hybrid DFT (HSE06) run on 4H-SiC, P replacing C paired with an O interstitial defect, 4H, defect at C(k), charge state 0 with S = 1/2, symmetry close to C1 (remark: this charge is never the stable one; probably depends on the cell's size; sensitive to the k-mesh) finished: total net spin on carbon atoms = 0.28 electrons, total net spin on oxygen atoms = 0.02 electrons, total net spin on phosphorus atoms = 0.05 electrons, total net spin on silicon atoms = 0.65 electrons